Simulation summary

Task: estimate the GGA-PBE result for a slab model of the (111) surface of SrF2 (about 10 Å thick).
Answer: ionisation energy 7.67 eV

Task: estimate the GGA-PBEsol result for neutral V_Se (site 2 of 3) in a sheet of Sb4SSe5 (20-atom cell).
Answer: ionisation energy 4.88 eV

Q: What does r²SCAN give for the (010) surface plane of Mg2ZnO3 [Immm] (8.6 Å film)?
A: The ionisation energy is 5.14 eV.

Q: What does GGA-PBE give for the (010) surface of SiSn [Amm2] (6.4 Å film, hydrogen-capped)?
A: The ionisation energy is 4.34 eV.

Task: estimate the DFT-LDA result for a sheet of BN [P-6m2] (3 layers).
Answer: ionisation energy 6.05 eV

Task: estimate the GGA-PBEsol result for the (11-20) surface plane of Ga2AlPAs2 [P3m1] (10.0 Å film).
Answer: ionisation energy 5.21 eV

Task: estimate the PBE+D3 result for the (110) surface of zinc-blende AlAs [F-43m] (18.1 Å film).
Answer: ionisation energy 5.32 eV
Experiment gives AlAs (F-43m) an ionisation energy of 6 eV.

Q: What does vdW-DF2 give for the (100) surface plane of matlockite-type SrFCl [P4/nmm] (6.2 Å film)?
A: The ionisation energy is 7.08 eV.

Task: estimate the GGA-PBE result for a slab model of the (001) surface of RbBr (about 10 Å thick, with Cs for the outermost Rb).
Answer: ionisation energy 5.36 eV

Q: What does r2SCAN+D4 give for a two-dimensional crystal of Cu2SO4 [Fddd] (2 layers)?
A: The ionisation energy is 5.21 eV.

Q: What does GGA-PBEsol give for a sheet of SnGeS3 [P21/c] (1 layer)?
A: The ionisation energy is 5.53 eV.

Q: What does GGA-PBE give for the (100) surface plane of monoclinic Ga2O3 (18.2 Å film)?
A: The ionisation energy is 7.03 eV.

Q: What does GGA-PBEsol give for the (100) surface of α-PbO2-type GeO2 [Pbcn] (4.3 Å film)?
A: The ionisation energy is 8.18 eV.

Task: estimate the HSE06@PBE result for the (11-20) surface of Ga2PAs [P3m1] (5.9 Å film).
Answer: ionisation energy 5.84 eV

Q: What does GGA-PBE give for the (001) surface plane of AlPO4 [P21] (9.0 Å film)?
A: The ionisation energy is 7.82 eV.

Task: estimate the GGA-PBEsol result for the (110) surface plane of GeSiO4 [C2221] (15.0 Å film).
Answer: ionisation energy 8.29 eV

Task: estimate the PBE+D3(BJ) result for the (11-20) surface plane of GaAlAsSb [P3m1] (6.3 Å film).
Answer: ionisation energy 4.93 eV

Task: estimate the HSE06@PBE result for a sheet of Janus SnSSe [P3m1] (5 layers) (remark: doubtful).
Answer: ionisation energy 5.72 eV

Task: estimate the r2SCAN+D3(BJ) result for the (11-20) surface of ZnSiN2 [P3m1] (10.7 Å film).
Answer: ionisation energy 5.09 eV

Task: estimate the DFT-LDA result for a two-dimensional crystal of WMoO6 [Pm] (1 layer) (remark: doubtful).
Answer: ionisation energy 8.47 eV

Q: What does LAK give for the (001) surface plane of monoclinic Ag2CO3 (10.0 Å film)?
A: The ionisation energy is 6.38 eV.

Q: What does r2SCAN+D3(BJ) give for a two-dimensional crystal of BiSbSTe2 [R3m] (2 layers) (remark: doubtful)?
A: The ionisation energy is 4.41 eV.

Task: estimate the HSE06@PBE result for a two-dimensional crystal of WSSe [P-3m1] (4 layers).
Answer: ionisation energy 4.68 eV

Q: What does PBE+SOC give for a two-dimensional crystal of Al2TeSe [R3m] (2 layers) (remark: doubtful)?
A: The ionisation energy is 4.77 eV.